{"formula": "Si₃Sb₄", "sg": "#176", "xc": "PET-OMat-S (machine-learned potential)", "lowest optical phonon at the zone centre (negative if imaginary) [cm⁻¹]": -53.60}
{"formula": "TiSnPb₂O₆", "sg": "#107", "xc": "SevenNet-0 (machine-learned potential)", "lowest optical phonon at the zone centre (negative if imaginary) [cm⁻¹]": -70.36}
{"formula": "NbSi2CGe2", "sg": "Imm2", "xc": "PET-OMat-S (machine-learned potential)", "lowest optical phonon at the zone centre (negative if imaginary) [cm⁻¹]": 64.05}
{"formula": "Pb₂SSe", "sg": "#123", "case": "uniaxial [001] strain of +2%", "xc": "DFT-PBEsol", "lowest optical phonon at the zone centre (negative if imaginary) [cm⁻¹]": -46.81}